Simulation summary

- amorphous In-Ga oxide (In:Ga = 1:2), O atom (bonded to 1 In and 2 Ga at 1.87 to 2.12 Å), defect-free, quenched sample 3: LAK on r2SCAN geometries (remark: such values missed their lab check; a learned potential made the glass) ¹⁷O C_Q 5.66 MHz
- amorphous indium gallium zinc oxide with an atomic ratio of In:Ga:Zn = 2:3:1, O atom (bonded to 1 In and 2 Ga; 3.87 Å from the defect) at interstitial H (charge -1; as H on metal; nearest metals In at 1.9 Å, In at 1.9 Å, In at 2.8 Å, Ga at 3.0 Å and Ga at 3.1 Å): DFT-r2SCAN (remark: such values missed their lab check; a learned potential made the glass; usually not the lowest form at this charge; includes a lasting rearrangement of the glass; the sign means little, as η is near 1) ¹⁷O C_Q 2.95 MHz, quadrupolar asymmetry parameter ηQ 0.90
- amorphous indium gallium zinc oxide with an atomic ratio of In:Ga:Zn = 2:1:1, O atom (bonded to 1 In and 2 Ga; 2.00 Å from the defect) at interstitial H (charge +1; as a hydroxyl; nearest metals Ga at 2.4 Å, Ga at 2.6 Å, Ga at 2.8 Å, In at 3.1 Å and Zn at 3.1 Å): DFT-r2SCAN (remark: such values missed their lab check; a learned potential made the glass) ¹⁷O C_Q -3.95 MHz, quadrupolar asymmetry parameter ηQ 0.88
- amorphous indium gallium zinc oxide with an atomic ratio of In:Ga:Zn = 2:1:2, O atom (bonded to 1 In, 1 Ga and 2 Zn; 3.93 Å from the defect) at interstitial H (charge +1; as a hydroxyl; nearest metals Zn at 2.5 Å, Ga at 2.5 Å, Zn at 2.5 Å, In at 2.7 Å and In at 2.7 Å): HSE06 on r2SCAN geometries (remark: such values missed their lab check; a learned potential made the glass; includes a lasting rearrangement of the glass) ¹⁷O C_Q 3.25 MHz
- amorphous form of Ga2O3, O atom (bonded to 3 Ga at 1.84 to 2.10 Å), quenched structure 8, no defects: r2SCAN with semicore states (remark: such values missed their lab check; a learned potential made the glass) ¹⁷O C_Q 5.20 MHz
- a-InGaZnO4 cooled at a rate of 3 × 10¹² K/s, O atom (bonded to 3 Ga; 2.21 Å from the defect) at an O vacancy with one H 3.7 Å away (charge -1; as H on metal; the missing O was bonded to 1 In, 1 Ga and 2 Zn; the metals nearest to the vacant site are Ga at 1.2 Å, Ga at 1.7 Å, Ga at 2.8 Å, Zn at 3.0 Å and In at 3.3 Å): DFT-r2SCAN (remark: such values missed their lab check; a learned potential made the glass; it may ionize in a larger cell; metals trap two of the electrons, and in HSE06 such forms are almost never as stable as charge +1) ¹⁷O C_Q 5.78 MHz, quadrupolar asymmetry parameter ηQ 0.26
- amorphous In-Ga-Zn oxide (In:Ga:Zn = 3:2:1), O atom (bonded to 3 In and 1 Ga; to 2 In and 1 Zn without the defect; 3.96 Å from the defect) at an O vacancy (charge +2; the missing O was bonded to 1 In and 2 Ga; nearest metals In at 1.9 Å, Ga at 2.2 Å, Ga at 2.7 Å, Ga at 3.4 Å and Ga at 3.5 Å): HSE06 on r2SCAN geometries (remark: such values missed their lab check; a learned potential made the glass; includes a lasting rearrangement of the glass; the sign means little, as η is near 1) ¹⁷O C_Q 2.22 MHz
- amorphous In-Zn oxide (In:Zn = 2:1), O atom (bonded to 2 In and 2 Zn at 2.06 to 2.16 Å), defect-free, quenched sample 5: r2SCAN with semicore states (remark: such values missed their lab check; a learned potential made the glass) ¹⁷O C_Q -1.79 MHz
- amorphous indium gallium zinc oxide with an atomic ratio of In:Ga:Zn = 1:4:1, O atom (bonded to 3 Ga; 3.54 Å from the defect) at an O vacancy (charge 0; the missing O was bonded to 2 Ga and 1 Zn; nearest metals Zn at 1.3 Å, Ga at 1.5 Å, Ga at 2.9 Å, Ga at 3.2 Å and Ga at 3.3 Å): LAK on r2SCAN geometries (remark: such values missed their lab check; a learned potential made the glass) ¹⁷O C_Q 4.86 MHz
- amorphous indium gallium zinc oxide with an atomic ratio of In:Ga:Zn = 4:1:1, O atom (bonded to 3 In and 1 Ga; 2.53 Å from the defect) at an O vacancy (charge +2; the missing O was bonded to 2 In, 1 Ga and 1 Zn; nearest metals Zn at 2.2 Å, Ga at 2.3 Å, In at 2.5 Å, In at 2.5 Å and Ga at 3.2 Å): LAK on r2SCAN geometries (remark: such values missed their lab check; a learned potential made the glass; includes a lasting rearrangement of the glass) ¹⁷O C_Q 2.54 MHz
- amorphous In-Ga-Zn oxide (In:Ga:Zn = 1:2:1), O atom (bonded to 1 In, 1 Ga and 1 Zn at 1.82 to 2.05 Å), defect-free, quenched sample 6: r2SCAN with semicore states (remark: such values missed their lab check; a learned potential made the glass) ¹⁷O C_Q 4.97 MHz
- amorphous indium gallium zinc oxide with an atomic ratio of In:Ga:Zn = 2:1:3, O atom (bonded to 1 Ga and 3 Zn at 1.86 to 2.08 Å), quenched structure 5, no defects: r2SCAN with semicore states (remark: such values missed their lab check; a learned potential made the glass) ¹⁷O C_Q -2.43 MHz